First-principles data

Within r2SCAN meta-GGA, monoclinic Al8Co2PtRh4Ru (space group P2/m, monoclinic) is found to have a formation energy of -0.95 eV/atom. A neutral Nb vacancy (site 4 of 5) in Nb14WFe (space group P4/mmm) (32-atom cell, from the pure elements) was studied in DFT-LDA (remark: doubtful: it includes the strain energy of another functional's geometry), where its formation energy equals 3.66 eV.